Simulation summary

| formula | space group | case | method | γ_surf [J/m2] |
|---|---|---|---|---|
| Ni2ZnGa | P4/mmm | (110) face, 8.1-Å-thick slab | GGA-PBEsol | 1.5 |
| CoPtNi | Imm2 | (010) face, 7.2-Å-thick slab | EAM (force field) | 2.4 |